Crystal & Space group & Functional & Result \\
\hline
rhombohedral Sc$_{2}$SiSe & R$\bar{3}$m, #166 & optB86b-vdW & electronic DOS in a window of about ±0.2 eV centered on the Fermi energy 0.240 states/eV per atom; Fermi-surface average of v$_{F}$ 4.988 10⁵ m/s \\
TaNb2Cr4Mo & Pmmm & optB86b-vdW & electronic DOS in a window of about ±0.2 eV centered on the Fermi energy 0.678 states/eV per atom \\